First-principles data

r2SCAN + SOC run on beryllium diphosphide (BeP₂) (space group C2/c), holes (remark: The undoped crystal's own electrons and holes change the coefficient by 10 μV/K or more up to 10¹⁸ per cm³ at 900 K, and the second set's often at heavier doping and lower temperature too. Those values hang on the gap, and on giving electrons and holes the same relaxation time. r2SCAN usually makes a gap too narrow. HSE06 gives these bands a gap of 1.53 eV) finished: Seebeck coefficient α for a doping density of 1e+18/cm³ at 300 K = 476 μV/K, Seebeck coefficient α for a doping density of 1e+19/cm³ at 300 K = 283 μV/K, Seebeck coefficient α for a doping density of 1e+20/cm³ at 300 K = 122 μV/K, Seebeck coefficient α for a doping density of 1e+21/cm³ at 300 K = 43 μV/K
r2SCAN + SOC run on Bi(SeO₃)Cl (space group P2₁2₁2₁), holes (remark: The holes are so heavy that they may hop rather than move in bands, which the calculation assumes) finished: Seebeck coefficient α for a doping density of 1e+18/cm³ at 300 K = 751 μV/K, Seebeck coefficient α for a doping density of 1e+19/cm³ at 300 K = 553 μV/K, Seebeck coefficient α for a doping density of 1e+20/cm³ at 300 K = 356 μV/K, Seebeck coefficient α for a doping density of 1e+21/cm³ at 300 K = 167 μV/K
r2SCAN + SOC run on Ca₃Mg₂Cu₂As₄ (space group P-3m1), electrons (remark: The undoped crystal's own electrons and holes change the coefficient by 10 μV/K or more up to 10¹⁸ per cm³ at 600 K and up to 10¹⁹ at 900 K, and the second set's often at heavier doping and lower temperature too. Those values, of which some even have their sign reversed, hang on the gap, and on giving electrons and holes the same relaxation time. r2SCAN usually makes a gap too narrow. HSE06 gives these bands a gap of 0.87 eV) finished: Seebeck coefficient α for a doping density of 1e+18/cm³ at 300 K = -541 μV/K, Seebeck coefficient α for a doping density of 1e+19/cm³ at 300 K = -344 μV/K, Seebeck coefficient α for a doping density of 1e+20/cm³ at 300 K = -156 μV/K, Seebeck coefficient α for a doping density of 1e+21/cm³ at 300 K = -60 μV/K
r2SCAN + SOC run on pavonite (AgBi₃S₅), electrons (remark: The undoped crystal's own electrons and holes change the coefficient by 10 μV/K or more up to 10¹⁹ per cm³ at 600 K and up to 10¹⁹ at 900 K, and the second set's often at heavier doping and lower temperature too. Those values hang on the gap, and on giving electrons and holes the same relaxation time. r2SCAN usually makes a gap too narrow. HSE06 gives these bands a gap of 0.64 eV) finished: Seebeck coefficient α for a doping density of 1e+18/cm³ at 300 K = -430 μV/K, Seebeck coefficient α for a doping density of 1e+19/cm³ at 300 K = -239 μV/K, Seebeck coefficient α for a doping density of 1e+20/cm³ at 300 K = -86 μV/K, Seebeck coefficient α for a doping density of 1e+21/cm³ at 300 K = -13 μV/K
r2SCAN + SOC run on Ca5Ge3 (space group I4/mcm), holes (remark: The undoped crystal's own electrons and holes change the coefficient by 10 μV/K or more up to 10²¹ per cm³ at 300 K, up to 10²¹ at 600 K and up to 10²¹ at 900 K, and the second set's often at heavier doping and lower temperature too. Those values, of which some even have their sign reversed, hang on the overlap, and on giving electrons and holes the same relaxation time. r2SCAN can close a real gap. HSE06 gives these bands no gap) finished: Seebeck coefficient α for a doping density of 1e+18/cm³ at 300 K = -7 μV/K, Seebeck coefficient α for a doping density of 1e+19/cm³ at 300 K = -6 μV/K, Seebeck coefficient α for a doping density of 1e+20/cm³ at 300 K = 5 μV/K, Seebeck coefficient α for a doping density of 1e+21/cm³ at 300 K = 42 μV/K
HSE06 + SOC run on Sr₃CaPtO₆ (space group R-3c), electrons finished: Seebeck coefficient α for a doping density of 1e+18/cm³ at 300 K = -772 μV/K, Seebeck coefficient α for a doping density of 1e+19/cm³ at 300 K = -574 μV/K, Seebeck coefficient α for a doping density of 1e+20/cm³ at 300 K = -376 μV/K, Seebeck coefficient α for a doping density of 1e+21/cm³ at 300 K = -181 μV/K
HSE06 + SOC run on strontium hexahydroxozincate (Sr₂Zn(OH)₆) (space group P2₁/c), electrons finished: Seebeck coefficient α for a doping density of 1e+18/cm³ at 300 K = -377 μV/K, Seebeck coefficient α for a doping density of 1e+19/cm³ at 300 K = -189 μV/K, Seebeck coefficient α for a doping density of 1e+20/cm³ at 300 K = -57 μV/K
HSE06 + SOC run on CdInAsS (space group R3m), holes finished: Seebeck coefficient α for a doping density of 1e+18/cm³ at 300 K = 360 μV/K, Seebeck coefficient α for a doping density of 1e+19/cm³ at 300 K = 182 μV/K, Seebeck coefficient α for a doping density of 1e+20/cm³ at 300 K = 81 μV/K, Seebeck coefficient α for a doping density of 1e+21/cm³ at 300 K = 35 μV/K
HSE06 + SOC run on Mg4P6ON12 (space group I-43m), holes finished: Seebeck coefficient α for a doping density of 1e+18/cm³ at 300 K = 779 μV/K, Seebeck coefficient α for a doping density of 1e+19/cm³ at 300 K = 581 μV/K, Seebeck coefficient α for a doping density of 1e+20/cm³ at 300 K = 383 μV/K, Seebeck coefficient α for a doping density of 1e+21/cm³ at 300 K = 188 μV/K
HSE06 + SOC run on La₁₁Y₅O₂₄ (space group C2), holes finished: Seebeck coefficient α for a doping density of 1e+18/cm³ at 300 K = 565 μV/K, Seebeck coefficient α for a doping density of 1e+19/cm³ at 300 K = 368 μV/K, Seebeck coefficient α for a doping density of 1e+20/cm³ at 300 K = 189 μV/K, Seebeck coefficient α for a doping density of 1e+21/cm³ at 300 K = 68 μV/K
r2SCAN + SOC run on CdBeS₂ (space group P-4m2), holes finished: Seebeck coefficient α for a doping density of 1e+18/cm³ at 300 K = 547 μV/K, Seebeck coefficient α for a doping density of 1e+19/cm³ at 300 K = 352 μV/K, Seebeck coefficient α for a doping density of 1e+20/cm³ at 300 K = 173 μV/K, Seebeck coefficient α for a doping density of 1e+21/cm³ at 300 K = 51 μV/K
HSE06 + SOC run on PbSe₃ (space group P2₁/m), electrons finished: Seebeck coefficient α for a doping density of 1e+18/cm³ at 300 K = -405 μV/K, Seebeck coefficient α for a doping density of 1e+19/cm³ at 300 K = -216 μV/K, Seebeck coefficient α for a doping density of 1e+20/cm³ at 300 K = -79 μV/K, Seebeck coefficient α for a doping density of 1e+21/cm³ at 300 K = -42 μV/K
r2SCAN + SOC run on ZnInAlTe3Se (space group P1), electrons finished: Seebeck coefficient α for a doping density of 1e+18/cm³ at 300 K = -410 μV/K, Seebeck coefficient α for a doping density of 1e+19/cm³ at 300 K = -224 μV/K, Seebeck coefficient α for a doping density of 1e+20/cm³ at 300 K = -106 μV/K, Seebeck coefficient α for a doping density of 1e+21/cm³ at 300 K = -33 μV/K
HSE06 + SOC run on BaCa2Bi2 (space group P-3m1), electrons finished: Seebeck coefficient α for a doping density of 1e+18/cm³ at 300 K = -526 μV/K, Seebeck coefficient α for a doping density of 1e+19/cm³ at 300 K = -330 μV/K, Seebeck coefficient α for a doping density of 1e+20/cm³ at 300 K = -152 μV/K, Seebeck coefficient α for a doping density of 1e+21/cm³ at 300 K = -39 μV/K
r2SCAN + SOC run on Ca₂In₂O₅ (space group Ima2), electrons finished: Seebeck coefficient α for a doping density of 1e+18/cm³ at 300 K = -362 μV/K, Seebeck coefficient α for a doping density of 1e+19/cm³ at 300 K = -176 μV/K, Seebeck coefficient α for a doping density of 1e+20/cm³ at 300 K = -51 μV/K
r2SCAN + SOC run on CuC₄ONH₇Cl (space group C2/m), holes (remark: The holes are so heavy that they may hop rather than move in bands, which the calculation assumes) finished: Seebeck coefficient α for a doping density of 1e+18/cm³ at 300 K = 763 μV/K, Seebeck coefficient α for a doping density of 1e+19/cm³ at 300 K = 564 μV/K, Seebeck coefficient α for a doping density of 1e+20/cm³ at 300 K = 365 μV/K, Seebeck coefficient α for a doping density of 1e+21/cm³ at 300 K = 160 μV/K
HSE06 + SOC run on BiAl2S4 (space group P4/nnc), holes finished: Seebeck coefficient α for a doping density of 1e+18/cm³ at 300 K = 604 μV/K, Seebeck coefficient α for a doping density of 1e+19/cm³ at 300 K = 406 μV/K, Seebeck coefficient α for a doping density of 1e+20/cm³ at 300 K = 219 μV/K, Seebeck coefficient α for a doping density of 1e+21/cm³ at 300 K = 77 μV/K
r2SCAN + SOC run on Cu2MgSe2 (space group R-3m), holes (remark: The undoped crystal's own electrons and holes change the coefficient by 10 μV/K or more up to 10¹⁸ per cm³ at 600 K and up to 10¹⁹ at 900 K, and the second set's often at heavier doping and lower temperature too. Those values, of which some even have their sign reversed, hang on the gap, and on giving electrons and holes the same relaxation time. r2SCAN usually makes a gap too narrow. HSE06 gives these bands a gap of 1.27 eV) finished: Seebeck coefficient α for a doping density of 1e+18/cm³ at 300 K = 556 μV/K, Seebeck coefficient α for a doping density of 1e+19/cm³ at 300 K = 370 μV/K, Seebeck coefficient α for a doping density of 1e+20/cm³ at 300 K = 228 μV/K, Seebeck coefficient α for a doping density of 1e+21/cm³ at 300 K = 103 μV/K
HSE06 + SOC run on antipolar orthorhombic zirconium dioxide, electrons finished: Seebeck coefficient α for a doping density of 1e+18/cm³ at 300 K = -648 μV/K, Seebeck coefficient α for a doping density of 1e+19/cm³ at 300 K = -450 μV/K, Seebeck coefficient α for a doping density of 1e+20/cm³ at 300 K = -254 μV/K, Seebeck coefficient α for a doping density of 1e+21/cm³ at 300 K = -86 μV/K
HSE06 + SOC run on Cd₂OS (space group Cm), holes finished: Seebeck coefficient α for a doping density of 1e+18/cm³ at 300 K = 610 μV/K, Seebeck coefficient α for a doping density of 1e+19/cm³ at 300 K = 412 μV/K, Seebeck coefficient α for a doping density of 1e+20/cm³ at 300 K = 220 μV/K, Seebeck coefficient α for a doping density of 1e+21/cm³ at 300 K = 57 μV/K
r2SCAN + SOC run on LiMgVO₄ (space group Cmcm), electrons (remark: The electrons are so heavy that they may hop rather than move in bands, which the calculation assumes) finished: Seebeck coefficient α for a doping density of 1e+18/cm³ at 300 K = -699 μV/K, Seebeck coefficient α for a doping density of 1e+19/cm³ at 300 K = -501 μV/K, Seebeck coefficient α for a doping density of 1e+20/cm³ at 300 K = -306 μV/K, Seebeck coefficient α for a doping density of 1e+21/cm³ at 300 K = -136 μV/K
r2SCAN + SOC run on CaSc₂TiO₆ (space group R3), electrons (remark: The electrons are so heavy that they may hop rather than move in bands, which the calculation assumes) finished: Seebeck coefficient α for a doping density of 1e+18/cm³ at 300 K = -844 μV/K, Seebeck coefficient α for a doping density of 1e+19/cm³ at 300 K = -646 μV/K, Seebeck coefficient α for a doping density of 1e+20/cm³ at 300 K = -448 μV/K, Seebeck coefficient α for a doping density of 1e+21/cm³ at 300 K = -250 μV/K
r2SCAN + SOC run on silver orthophosphate (Ag₃PO₄) (space group I-42m), electrons (remark: The undoped crystal's own electrons and holes change the coefficient by 10 μV/K or more up to 10¹⁸ per cm³ at 600 K and up to 10¹⁹ at 900 K, and the second set's often at heavier doping and lower temperature too. Those values hang on the gap, and on giving electrons and holes the same relaxation time. r2SCAN usually makes a gap too narrow. HSE06 gives these bands a gap of 1.64 eV) finished: Seebeck coefficient α for a doping density of 1e+18/cm³ at 300 K = -375 μV/K, Seebeck coefficient α for a doping density of 1e+19/cm³ at 300 K = -187 μV/K, Seebeck coefficient α for a doping density of 1e+20/cm³ at 300 K = -56 μV/K
r2SCAN + SOC run on kotoite-type cadmium orthoborate, holes finished: Seebeck coefficient α for a doping density of 1e+18/cm³ at 300 K = 566 μV/K, Seebeck coefficient α for a doping density of 1e+19/cm³ at 300 K = 369 μV/K, Seebeck coefficient α for a doping density of 1e+20/cm³ at 300 K = 183 μV/K, Seebeck coefficient α for a doping density of 1e+21/cm³ at 300 K = 58 μV/K